Computed values

PBEsol ΔSCF on r2SCAN+rVV10 geometries run on low-cristobalite SiO2 (101) facet terminated by single silanols at 4.9/nm², Si atom (in C4H15HfN2O3Si; bonded to H, O and 2 N) of the adsorbed product of the step Hf-O-H* + SiH(NMe2)3 → Hf-O-SiH(NMe2)2* + HNMe2 (earlier: HfCl4 binds at O-H and loses Cl as HCl, then H2O replaces the grafted group's Cl with OH, releasing HCl (three times)), surface coverage 0.61 nm⁻² (remark: not checked against measurements; the product may have lower forms) finished: core-level Si 2p3/2 binding-energy shift (relative to Si bonded to H and 3 N in gaseous SiH(NMe2)3) = 0.94 eV
RPBE-D3//r2SCAN+rVV10 run on atomic Cl adsorbed on diamond(100)-(2×1), with one H on each dimer atom, coverage of 0.99 nm⁻² (remark: not checked against measurements; the gap nearly closes, so it's sensitive to the cell and method) finished: adsorption energy (negative if bound) = -0.99 eV, adsorption energy (against half a free Cl2 molecule) = 0.30 eV
transition-state theory on HSE06//r2SCAN+rVV10 with r2SCAN+rVV10's prefactor run on a single Ir adatom on Si(111), with one F on each top Si atom (remark: the same calculation in r2SCAN+rVV10 missed its lab check on barriers; it lies within the top layers, so is no ordinary adatom; may depend on the cell and k-mesh; an idealized termination) finished: rate per path of hopping in the easiest direction (25 °C) = 8.4e-22 s⁻¹, rate per path of hopping in the easiest direction (100 °C) = 4.2e-15 s⁻¹, rate per path of hopping in the easiest direction (250 °C) = 1.8e-07 s⁻¹, rate per path of hopping in the easiest direction (400 °C) = 0.0031 s⁻¹
rev-vdW-DF2 with HSE06 band edges run on cubic boron phosphide, interstitial ruthenium (Ru_i), chemical potentials referenced to the elemental phases (remark: a lower state may be missing; not checked against measurements) finished: formation energy with Fermi level in mid gap = 5.62 eV, most stable charge with Fermi level in mid gap = 0.00 e
scalar-relativistic r2SCAN run on an isolated pair of neutral Fe and Sb atoms, lowest electronic state found, spin-unrestricted (remark: spin-contaminated, so the true ground state's may differ) finished: net number of unpaired spins (1.6 Å apart) = 1, net number of unpaired spins (1.8 Å apart) = 3
PBEsol + Boltzmann transport with a constant mean free path run on LaIr2Si2 [P4/nmm], r2SCAN structure (remark: the same calculation in r2SCAN missed its lab check; so anisotropic that a polycrystal's value can lie far from the mean) finished: ordinary weak-field Hall coefficient at 295 K (negative if electron-like) (field along a) = 3.36 ×10⁻¹⁰ m³/C, ordinary weak-field Hall coefficient at 295 K (negative if electron-like) (field along c) = 0.704 ×10⁻¹⁰ m³/C, ordinary weak-field Hall coefficient at 295 K (negative if electron-like) (averaged over directions) = 2.48 ×10⁻¹⁰ m³/C
r2SCAN+rVV10 run on unsupported ultrathin film of rutile-phase TiO2 (P42/mnm) consisting of 7 cation planes parallel to (101), no adsorbates (remark: not checked against measurements; these methods wrongly put other TiO2 phases below rutile) finished: energy relative to the bulk rutile (P42/mnm) phase = 331.4 meV per cation
harmonic transition-state theory on r2SCAN+rVV10//rev-vdW-DF2 run on the reaction CF* → C* + F* on Rh(211) (remark: the same calculation in rev-vdW-DF2 missed its lab check on barriers; the slab's lower magnetic state isn't used) finished: log10 of the forward rate constant in s⁻¹ (200 °C) = 6.1, log10 of the forward rate constant in s⁻¹ (300 °C) = 7.4, log10 of the forward rate constant in s⁻¹ (400 °C) = 8.2, log10 of the backward rate constant in s⁻¹ (300 °C, per site at unit coverages) = -0.4
r2SCAN+rVV10 run on a free-standing (-111) film of 5 cation layers cut from monoclinic (P21/c) Hf0.5Zr0.5O2, Hf and Zr in alternate planes, with 4 HF taken up on each face per 44 Å² cell (remark: not checked against measurements; sensitive to the arrangement of H) finished: magnitude of the difference between its faces' vacuum levels = 0.10 eV, change in ionisation energy from the bare film (from the bulk band edge, mean of both faces) = -0.48 eV
r2SCAN+rVV10//rev-vdW-DF2 run on NH* + * → H* + N* on Si-terminated Mo3Si(110), with * a surface site (remark: not checked against measurements) finished: reaction energy (each species adsorbed separately) = 0.81 eV
ωB97M-V/SMD//B3LYP-D4 run on the intermediate in the aqueous oxidation of the Si-H bond of Si(GeH3)(SiH3)(OH)-H (a cluster model of SiGe) by HO2⁻, 3 further explicit waters, etchant at 1 mol/L, multistep oxidation; at this point: adduct finished: Si-H Wiberg bond order (bond to the leaving group) = 0.85, intrinsic atomic orbital charge on the central Si = 0.97 e, intrinsic atomic orbital charge on the leaving H = -0.20 e
r²SCAN run on Si2N2O [Cmc21], Ti on Si's site, charge 0 (remark: such values missed their lab check; the frozen core may make Si's shifts 10 to 20% too large) finished: initial-state Si 2p binding-energy shift from the perfect crystal (mean over 2 atoms 3.0 Å from the defect's centre, the lower in value of 2 sorts there) = -0.08 eV, initial-state Si 2p binding-energy shift from the perfect crystal (mean over 2 atoms 3.0 Å from the defect's centre, the higher in value of 2 sorts there) = -0.03 eV, initial-state Si 2p binding-energy shift from the perfect crystal (one atom 3.1 Å from the defect's centre) = -0.05 eV, initial-state Si 2p binding-energy shift from the perfect crystal (one atom 3.2 Å from the defect's centre, the lower in value of 2 sorts there) = -0.22 eV, initial-state Si 2p binding-energy shift from the perfect crystal (one atom 3.2 Å from the defect's centre, the higher in value of 2 sorts there) = -0.03 eV
rev-vdW-DF2 run on atomic H adsorbed on Ru(0001) precovered with 2.9 tmm per nm², 1.02 nm² cell, tmm: trimethylenemethane finished: net Bader charge on the adsorbate = -0.25 e, work function change on adsorption = 0.04 eV, highest harmonic wavenumber of the adsorbate = 1153 cm-1
r²SCAN run on wurtzite GaN [P63mc], interstitial N, charge +1, Cs symmetry, atom: the defect's N, with 1 N and 2 Ga as neighbours finished: on-site force constant (stiffest axis, with all other atoms held) = 61.4 eV/Å², on-site force constant (middle axis, with all other atoms held) = 18.8 eV/Å², on-site force constant (softest axis, with all other atoms held) = 3.81 eV/Å²
B2GP-PLYP-D3(BJ)//ωB97X-D3(BJ) run on gas-phase dissociative electron attachment e⁻ + Ni(OMe) → Ni + OCH3⁻ (remark: not checked against measurements; the double hybrid and the other functionals disagree; spin-contaminated; an electronic state is unsure) finished: thermochemical threshold energy at 0 K = 0.47 eV
ωB97M-V//ωB97X-D3(BJ) run on the reactant complex of the gas-phase reaction HfCpCl3 + Si(NH2)4 → Hf(NHSi(NH2)3)Cl3 + CpH, singlet; second reactant: a molecular model of an amino group; surface modeled: silicon nitride (remark: not checked against measurements) finished: enthalpy at 298 K relative to the separated reactants = -130.6 kJ/mol